Computed values

compound  symmetry  method  result
CuP$_2$  P2$_1$/c, No. 14  r²SCAN  B$_0$ 99 GPa
V$_2$CS  R$\bar{3}$m, No. 166  r²SCAN  unscreened plasma frequency 2.87 eV; root-mean-square Fermi velocity 2.92 ×10⁵ m/s; product of resistivity and mean free path 18.4 ×10⁻¹⁶ Ω m²; lowest Drude plasma frequency 1.45 eV; largest intraband plasma frequency 3.36 eV; ρ × λ (best axis) 13.6 ×10⁻¹⁶ Ω m²
Cs3SrCd2Br9  P-3m1  r²SCAN  electronic band gap at the r2SCAN level without SOC 2.78 eV
ScInAl  P$\bar{6}$m2, No. 187  r²SCAN  B$_0$ 80 GPa
TlAs$_3$O$_8$  P$\bar{3}$, No. 147  r2SCAN shifted to the HSE06 gap  index of refraction at 589 nm for light polarized perpendicular to the c-axis 1.87; refractive index n$_c$ at 589 nm 1.91
LaInS$_3$  P2$_1$/m, No. 11  r²SCAN  density of states effective mass for electrons 0.69 m_e; effective conduction band density of states (300 K) 1.4e+19 cm^-3; ΔE to next CB 0.77 eV; effective mass of holes 0.98 m_e; valence band DOS mass 1.7 m_e; valence-band effective DOS at room temperature 5.5e+19 cm^-3
CaPd3Bi2  C2/m  r²SCAN  width of the photon-energy range with hyperbolic dispersion 0.00 eV; avg. Im ε$_{inter}$ for λ from 800 to 2500 nm 32
Sc$_2$MgIn$_2$  P4/mbm, No. 127  r²SCAN  11 component of the elastic stiffness tensor in Voigt notation 109 GPa; 12 component of the elastic stiffness tensor in Voigt notation 30.8 GPa; 13 component of the elastic stiffness tensor in Voigt notation 56.1 GPa; 33 component of the elastic stiffness tensor in Voigt notation 73.8 GPa; 44 component of the elastic stiffness tensor in Voigt notation 58.8 GPa; 66 component of the elastic stiffness tensor in Voigt notation 46.5 GPa
Ca$_3$MgCu  P2$_1$/m, No. 11  r²SCAN  zz component of the Mg electric-field-gradient tensor in its principal axis system 0.47 ×10²¹ V/m²; Mg-site field-gradient asymmetry parameter 0.95; magnitude of the Mg quadrupole coupling constant 2.25 MHz; highest ν$_{NQR}$(Mg) 0.599 MHz; zz component of the Cu electric-field-gradient tensor in its principal axis system -2.41 ×10²¹ V/m²; Cu-site field-gradient asymmetry parameter 0.64
InAlBi$_2$  I$\bar{4}$2d, No. 122  r2SCAN+rVV10  first-neighbor distance r(Al–Bi) 2.75 Å; first-neighbor distance r(In–Bi) 2.90 Å
Ta2O5  C2/m  r2SCAN+rVV10  first-neighbor distance r(Ta–O) 1.86 Å
Sr$_5$O$_4$  I4/m, No. 87  r²SCAN  zz component of the O electric-field-gradient tensor in its principal axis system -0.70 ×10²¹ V/m²; O-site field-gradient asymmetry parameter 0.66; magnitude of the O quadrupole coupling constant 0.435 MHz; highest ν$_{NQR}$(O) 0.122 MHz